First-principles data

With HSE06, we obtain for C on Al's site next to interstitial O in α-Al2O3 [R-3c] (charge 0, spin 1/2, about C1 symmetry, nucleus: Al with 6 O at 1.81 to 2.08 Å, 1.88 Å from the atom with the most spin) (remark: this charge is never the stable one) a quadrupole coupling eQVzz/h of ²⁷Al of -6.31 MHz, a field-gradient asymmetry η of 0.67, a net spin on the atom (in its Voronoi cell) of -0.004 electrons, a net s spin on the atom (in its PAW sphere) of -0.002 electrons and a net p spin on the atom (in its PAW sphere) of -0.003 electrons.